{"formula": "K1 O5 P1 Zr1", "sg": "C2/c", "case": "on the lattice of AgZrPO5", "xc": "r2SCAN+D3(BJ)", "calculated minimum direct band gap [eV]": 4.492}
{"formula": "D022 MoNi₃", "xc": "r2SCAN", "N(E) within ~0.2 eV of EF [states/eV per atom]": 0.718, "average Fermi velocity [10⁵ m/s]": 3.227, "GH [GPa]": 103.0, "polycrystalline Young's modulus (Hill) [GPa]": 272.3, "C11 [GPa]": 343.4, "C12 [GPa]": 226.6}
{"formula": "Ca1 Ga3 Ge1", "sg": "Cm", "xc": "PBEsol", "lowest Γ-point phonon frequency excluding acoustic modes (imaginary reported as negative) [1/cm]": 59.00, "electron-phonon interaction constant lambda": 0.701, "300 K electron mean free path [nm]": 5.526}
{"formula": "Sr2Zn2OSe2F2", "sg": "I4/mmm", "xc": "LDA", "relative permittivity εr (electronic contribution, averaged over directions)": 5.383, "direction-averaged n(0)": 2.320, "linear birefringence (e-ray index minus o-ray index)": -0.278}
{"formula": "Hg1 Te2 Zn1", "sg": "I4̄2d", "case": "at 4.5 GPa", "xc": "GAM", "calculated minimum direct band gap [eV]": 0.358}
{"formula": "Ca1 Mg2 O8 P2", "sg": "R3̄", "xc": "B3LYP", "calculated minimum direct band gap [eV]": 7.800}
{"formula": "CsHgBiBr3Cl3", "sg": "P1", "xc": "AM05", "V/N [Å³ per atom]": 40.1}
{"formula": "AlLa", "sg": "Pm-3m", "xc": "PBEsol", "N(E) within ~0.2 eV of EF [states/eV per atom]": 0.442, "average Fermi velocity [10⁵ m/s]": 4.105, "GH [GPa]": 32.54, "polycrystalline Young's modulus (Hill) [GPa]": 81.51, "C11 [GPa]": 75.15, "C12 [GPa]": 44.73}
{"formula": "Ge1 Sb1 Zr1", "sg": "P4/nmm", "case": "+2% uniaxial strain along [001]", "xc": "LDA", "V/N [Å³ per atom]": 20.5}
{"formula": "InScN2", "sg": "I-42d", "xc": "PET-MAD-S 1.6+D3(BJ) (machine-learned potential)", "bulk modulus K [GPa]": 138}
{"formula": "Al4 As1 P2 Sb1", "sg": "I4̄", "xc": "LAK", "remark": "doubtful: it includes the strain energy of another functional's geometry", "formation energy from the elements [eV/atom]": -0.54}
{"formula": "half-Heusler ZrRhBi", "xc": "PBEsol", "formation energy from the elements [eV/atom]": -0.75}
{"formula": "Ga3 In1 P1 Sb3", "sg": "R3m", "xc": "OFR2", "remark": "doubtful: the gap is so narrow that the bands may be crossed or inverted", "calculated band gap [eV]": 0.04}
{"formula": "Ag1 Au1 Cs6 O2", "sg": "P6̄m2", "xc": "WC", "remark": "doubtful: it includes the strain energy of another functional's geometry", "formation energy from the elements [eV/atom]": -0.66}
{"formula": "WTi3", "sg": "Cmmm", "xc": "HSE06", "lowest Γ-point phonon frequency excluding acoustic modes (imaginary reported as negative) [1/cm]": -189.7}
{"formula": "Cd6 S2 Se1 Te3", "sg": "Cm", "xc": "r2SCAN", "V/N [Å³ per atom]": 30.6}